Simulation summary

orthorhombic Al2NiSr (space group Cmcm), silicon dopant on an aluminum site (Si_Al), 1 in every 16 substituted; PBEsol; substitution energy: -0.4 eV